formula, space group, case, theory, remark, result, experimental value
ordered Ge₀.₅Si₀.₅O₂, "C2, No. 5", under biaxial strain of +0.8% in the (001) plane, LDA, -, electron band mass 0.55 m_0, -
SrCuNiAs2, I-4m2, -1.5% uniaxial strain along [100], LDA, -, Fermi-level density of states 0.396 states/eV per atom, -
CaCu3V4O12, C2/m, -, PBE+U, -, cell length a 10.47 angstrom; b lattice parameter 7.396 angstrom; c lattice constant 7.383 angstrom; conventional unit cell angle β 134.8 °, -
2H-Te₂W, -, "-4.5% (0001) biaxial strain, out-of-plane dimension fixed", rev-vdW-DF2, -, mean distance to the closest neighbouring atom 2.718 angstrom; shortest bond length from W to its first coordination sphere 2.718 angstrom; maximum first-shell W–neighbour separation r_max 2.718 angstrom, -
FeCoPtNi, Pmmm, -, SevenNet-0 (machine-learned potential), -, volume 12.4 Å^3/atom, -
La₂MnSb₄, "P4̄m2, No. 115", "+3.6% shear, axes [100] and [001]", PET-OMat-S (machine-learned potential), -, energy relative to the unstrained structure 3.614 meV/atom; shearing stress 1.097 GPa, -
SC16 AlAs, -, -, GFN1-xTB (tight binding), -, bulk modulus B0 67 GPa, AlAs (F-43m): bulk modulus = 78.1 GPa
GeHf₂O₈Zr, "P2, No. 3", -, SCAN, doubtful, hole conductivity effective mass (directional harmonic mean) 4.013 m_0, -
SnMoSe2Te2, P3m1, -, PET-OMat-S (machine-learned potential), doubtful: it includes the strain energy of another functional's geometry, formation energy from the elements -0.18 eV per atom, -
Re, "P6₃/mmc, No. 194", +1% [0001] uniaxial strain, PBEsol, -, calculated electronic band gap 0.00 eV, "unstrained Re (phase not stated): band gap = 0 eV (a metal, no gap)"
NbW, R-3m, -, PBEsol, -, average DOS within approximately ±0.2 eV of the Fermi level 1.152 states/eV per atom; total-energy difference E − E_Cmme 471.2 meV/atom, -
alpha-MnS, "Fm3̄m, No. 225", -, PBE, not the ground state, total magnetic moment per atom 2.20 μB per atom, -